When SiO2 (phase not stated) is measured, the mean surface energy is 0.287 J/m² (surface free energy in vacuo). Within MACE-MPA-0 (machine-learned potential), a SiO$_{2}$(1 1 0) slab [I$\bar{4}$] (12.5 Å thick film) (remark: doubtful) is found to have a surface energy γ of 1.57 J m⁻².
Within WC, a Mo$_{3}$InSe$_{3}$(10$\bar{1}$0) slab [P6$_{3}$/m] (15.2 Å thick film) (remark: doubtful: it includes the strain energy of another functional's geometry) is found to have a surface energy γ of 0.08 J m⁻².
an YTaSi$_{2}$(0 1 0) slab [Pmc2$_{1}$] (15.9 Å thick film) was studied in DFT-r2SCAN (remark: doubtful: it includes the strain energy of another functional's geometry), where its surface energy γ equals 1.56 J m⁻².
Within MACE-MPA-0 (machine-learned potential), a rock salt BaO(1 1 0) slab (11.7 Å thick film) is found to have a surface energy γ of 0.64 J m⁻².
a CuAl$_{3}$(0 1 0) slab [C2/m] (8.3 Å thick film) was studied in DFT-r2SCAN (remark: doubtful: it includes the strain energy of another functional's geometry), where its surface energy γ equals 1.03 J m⁻².
Within DFT-r2SCAN, a ZrPtSi$_{2}$(0 1 0) slab [Pmn2$_{1}$] (11.5 Å thick film) is found to have a surface energy γ of 1.86 J m⁻².
Within DFT-PBEsol, a TaNbN$_{2}$(11$\bar{2}$0) slab [P$\bar{6}$m2] (4.5 Å thick film) (remark: doubtful: it includes the strain energy of another functional's geometry) is found to have a surface energy γ of 2.90 J m⁻².
Within DFT-PBE, a TaWMoP$_{3}$(0 1 0) slab [Amm2] (9.7 Å thick film) (remark: doubtful: it includes the strain energy of another functional's geometry) is found to have a surface energy γ of 2.51 J m⁻².
a tetragonal Sr$_{2}$MgWO$_{6}$(1 0 0) slab (8.4 Å thick film) was studied in DFT-PBE, where its surface energy γ equals 1.21 J m⁻².
Within DFT (LDA), a PtNiGe$_{2}$(1 0 0) slab [Pmn2$_{1}$] (5.3 Å thick film) is found to have a surface energy γ of 1.63 J m⁻².
a MgCd$_{2}$Te$_{3}$(11$\bar{2}$0) slab [P3m1] (7.0 Å thick film) was studied in DFT-PBE, where its surface energy γ equals 0.26 J m⁻².
The (010) surface of cotunnite (PbCl2) [Pnma] (4.5 Å film) was studied in WC (remark: doubtful: it includes the strain energy of another functional's geometry), where its surface energy γ equals 0.11 J m⁻².
a CuO(1 0 1) slab [P4$_{2}$/mmc] (5.1 Å thick film) was studied in PW91, where its surface energy γ equals 0.71 J m⁻².
Within WC, a CsKSnCl$_{6}$(1 1 0) slab [F$\bar{4}$3m] (14.9 Å thick film) (remark: doubtful: it includes the strain energy of another functional's geometry) is found to have a surface energy γ of 0.07 J m⁻².
The (101) surface of NaBi [P4/mmm] (11.3 Å film) was studied in SevenNet-l3i5 (machine-learned potential), where its surface energy γ equals 0.21 J m⁻².
Within PBE+D3(BJ), a wurtzite BP(10$\bar{1}$0) slab (5.5 Å thick film) (remark: doubtful: it includes the strain energy of another functional's geometry) is found to have a surface energy γ of 1.86 J m⁻².
The (11-20) surface of C3Si [R3m] (8.5 Å film) was studied in DFT-r2SCAN (remark: doubtful: it includes the strain energy of another functional's geometry), where its surface energy γ equals 2.27 J m⁻².
a Ni$_{2}$GeSi(1 0 0) slab [P2$_{1}$] (18.2 Å thick film) was studied in DFT (LDA), where its surface energy γ equals 0.80 J m⁻².
a SnGeO$_{4}$(1 0 0) slab [Cmmm] (6.5 Å thick film) was studied in rigid-ion Morse (force field), where its surface energy γ equals 2.00 J m⁻².
a CoCuAl$_{3}$(11$\bar{2}$0) slab [P3m1] (4.0 Å thick film) was studied in SevenNet-l3i5 (machine-learned potential), where its surface energy γ equals 1.55 J m⁻².
Within SevenNet-l3i5 (machine-learned potential), the (11-20) surface of InAlO3 [R3c] (10.3 Å film) is found to have a surface energy γ of 1.19 J m⁻².
Within SevenNet-0 (machine-learned potential), a SrGa$_{2}$H$_{2}$(11$\bar{2}$0) slab [P$\bar{3}$m1] (4.4 Å thick film) is found to have a surface energy γ of 0.57 J m⁻².
a Cu$_{2}$GaBS$_{4}$(1 0 0) slab [I$\bar{4}$] (12.7 Å thick film) was studied in PBE+D3(BJ) (remark: doubtful: it includes the strain energy of another functional's geometry), where its surface energy γ equals 1.35 J m⁻².
a WSiO$_{4}$(1 1 0) slab [I4$_{1}$md] (4.3 Å thick film) was studied in DFT-PBE (remark: doubtful: it includes the strain energy of another functional's geometry), where its surface energy γ equals 0.78 J m⁻².
The (11-20) surface of CdZnS2 [P3m1] (7.9 Å film) was studied in DFT-PBEsol, where its surface energy γ equals 0.37 J m⁻².
Within DFT-PBE, the (0001) surface of EuCd2As2 [P-3m1] (14.5 Å film) is found to have a surface energy γ of 0.41 J m⁻².
a NbW$_{2}$Mo$_{2}$(0 1 0) slab [Fmm2] (6.7 Å thick film) was studied in AM05 (remark: doubtful: it includes the strain energy of another functional's geometry), where its surface energy γ equals 3.43 J m⁻².
Within DFT-PBEsol, an YPt$_{2}$Si$_{2}$(1 0 0) slab [P4/nmm] (8.4 Å thick film) (remark: doubtful: it includes the strain energy of another functional's geometry) is found to have a surface energy γ of 1.52 J m⁻².
Within PET-OMat-S (machine-learned potential), a Fe$_{4}$CoNi$_{2}$(0001) slab [R$\bar{3}$m] (17.2 Å thick film) is found to have a surface energy γ of 2.18 J m⁻².
Within MACE-MPA-0 (machine-learned potential), a Co$_{2}$C(0 0 1) slab [Pnnm] (7.1 Å thick film) is found to have a surface energy γ of 2.40 J m⁻².
The (100) surface of Li9Al4 [P-1] (13.0 Å film) was studied in PBE+D3(BJ) (remark: doubtful: it includes the strain energy of another functional's geometry), where its surface energy γ equals 1.22 J m⁻².
Within AM05, the (11-20) surface of Mg4CdSe5 [R3m] (8.5 Å film) (remark: doubtful: it includes the strain energy of another functional's geometry) is found to have a surface energy γ of 0.45 J m⁻².